[DFT (r2SCAN)] NaGaSiO4 (space group P63) (remark: signs depend on the cell's orientation): piezoelectric tensor component e14 = -0.05 C/m², piezoelectric tensor component e15 = -0.19 C/m², piezoelectric tensor component e31 = -0.18 C/m², piezoelectric tensor component e33 = 0.01 C/m²
[r2SCAN and HSE06] NaGdMgWO6 (space group P21) (remark: signs depend on the cell's orientation): piezoelectric tensor component e14 = 0.00 C/m², piezoelectric tensor component e16 = 0.37 C/m², piezoelectric tensor component e21 = 0.55 C/m², piezoelectric tensor component e22 = 0.55 C/m², piezoelectric tensor component e23 = 0.51 C/m², piezoelectric tensor component e25 = -0.12 C/m²
[DFT (r2SCAN)] Na2S4O6·2H2O (space group C2) (remark: signs depend on the cell's orientation): piezoelectric tensor component e34 = 0.12 C/m², piezoelectric tensor component e36 = -0.09 C/m²
[DFT (r2SCAN)] GeSe (space group R3m) (remark: signs depend on the cell's orientation): piezoelectric tensor component e15 = 1.32 C/m², piezoelectric tensor component e22 = -1.08 C/m², piezoelectric tensor component e31 = -0.25 C/m², piezoelectric tensor component e33 = 1.72 C/m²
[DFT (r2SCAN)] ordered In0.125Al0.875N (space group Cm) (remark: signs depend on the cell's orientation): piezoelectric tensor component e11 = 1.35 C/m², piezoelectric tensor component e12 = -0.57 C/m², piezoelectric tensor component e13 = -0.57 C/m², piezoelectric tensor component e15 = 0.01 C/m², piezoelectric tensor component e24 = 0.15 C/m², piezoelectric tensor component e26 = -0.33 C/m²
[r2SCAN+U and HSE06] MgHfV2O6 (space group P1) (remark: signs depend on the cell's orientation): piezoelectric tensor component e31 = 0.03 C/m², piezoelectric tensor component e32 = 0.03 C/m², piezoelectric tensor component e33 = -0.66 C/m², piezoelectric tensor component e34 = -0.02 C/m², piezoelectric tensor component e35 = 0.02 C/m², piezoelectric tensor component e36 = 0.07 C/m²
[DFT (r2SCAN)] La11Y5O24 (space group C2) (remark: signs depend on the cell's orientation): piezoelectric tensor component e14 = 0.02 C/m², piezoelectric tensor component e16 = 0.01 C/m², piezoelectric tensor component e21 = 0.05 C/m², piezoelectric tensor component e22 = 0.08 C/m², piezoelectric tensor component e23 = 0.08 C/m², piezoelectric tensor component e25 = 0.01 C/m²
[r2SCAN+rVV10 and r2SCAN] BaAg2GeSe3S (space group P1) (remark: signs depend on the cell's orientation): piezoelectric tensor component e21 = 0.04 C/m², piezoelectric tensor component e22 = -0.18 C/m², piezoelectric tensor component e23 = -0.01 C/m², piezoelectric tensor component e24 = 0.04 C/m², piezoelectric tensor component e25 = 0.01 C/m², piezoelectric tensor component e26 = -0.02 C/m²
[DFT (r2SCAN)] CuAl3P2Se2 (space group P-4m2) (remark: signs depend on the cell's orientation): piezoelectric tensor component e15 = 0.01 C/m², piezoelectric tensor component e31 = 0.04 C/m²
[DFT (r2SCAN)] ScP3O9 (space group Cc) (remark: signs depend on the cell's orientation): piezoelectric tensor component e31 = 0.01 C/m², piezoelectric tensor component e32 = -0.04 C/m², piezoelectric tensor component e33 = 0.07 C/m², piezoelectric tensor component e35 = 0.06 C/m²
[r2SCAN+U and HSE06] MgCoFe4O8 (space group R3m) (remark: signs depend on the cell's orientation): piezoelectric tensor component e15 = 0.06 C/m², piezoelectric tensor component e22 = -0.15 C/m², piezoelectric tensor component e31 = 0.00 C/m², piezoelectric tensor component e33 = -0.20 C/m²
[r2SCAN+rVV10 and r2SCAN] ZrSiTe4 (space group Cmc2_1) (remark: signs depend on the cell's orientation): piezoelectric tensor component e15 = 0.10 C/m², piezoelectric tensor component e24 = 0.27 C/m², piezoelectric tensor component e31 = -0.10 C/m², piezoelectric tensor component e32 = 0.27 C/m², piezoelectric tensor component e33 = 0.30 C/m²